DFT results

[SevenNet-0 (machine-learned potential)] GaIn₂AlN₄ in Cmmm, #65: atomic volume = 11.6 Å³ per atom
[HSE06 hybrid DFT] NiCu₃ in Cmmm, #65 (remark: doubtful: it includes the strain energy of another functional's geometry): formation enthalpy = 0.07 eV atom⁻¹
[DFT (PBEsol)] LaAlCO in P63mc: m_h* (harmonic average over directions) = 1.392 m0, arithmetic mean of the Voigt and Reuss shear moduli = 69.12 GPa, Young's modulus (Voigt–Reuss–Hill average) = 177.4 GPa, elastic tensor component C11 = 215.6 GPa, elastic tensor component C12 = 91.89 GPa
[MS-PBEl] ZrSn₃O₈ in I-42m, #121: formation enthalpy = -1.93 eV atom⁻¹